| compound | symmetry | system | theory | computed bandgap energy [eV] | measured |
|---|---|---|---|---|---|
| InSb3S3Te3 | Pm | on the lattice of BiSb3S3Te3 | GW (G₀W₀@r2SCAN) | 0.53 | - |
| tetragonal In1 Mg5 Ru4 | P4/mmm, tetragonal | - | HSEsol+SOC | 0.00 | - |
| Ca2AlNbO6 | Fm-3m | - | WC | 2.98 | - |
| rhombohedral Co1 Rh3 S4 Sb4 | R3, rhombohedral | using the CoRh3As4S4 cell parameters | evGW@r2SCAN | 1.22 | - |
| ScIn2Al2N5 | R3m | - | hybrid DFT (HSE06) | 1.88 | - |
| orthorhombic Ag1 Bi1 | Pmma, orthorhombic | - | rev-vdW-DF2 | 0.00 | Ag1 Bi1 (phase not stated): band gap 0 eV (a metal, no gap) |
| monoclinic Br3 Cl2 Cs2 Ge1 I1 | Cm, monoclinic | - | hybrid DFT (HSE06) | 1.50 | - |
| pyrite-type GeN2 | - | (001) in-plane biaxial strain of -1% | HSEsol | 3.93 | - |
| hexagonal Co1 Ge2 Pt2 Ti1 | P-6m2, hexagonal | pressure: 6 GPa | DFT-PBEsol | 0.00 | - |
| CsCl-type YAs | Pm-3m | - | hybrid DFT (HSE06) | 0.00 | - |
| CrFePt6 | P4/mmm | - | DFT (LDA) | 0.00 | - |
| rhombohedral F1 H4 K5 | R-3m, rhombohedral | - | hybrid DFT (HSE06) | 4.54 | - |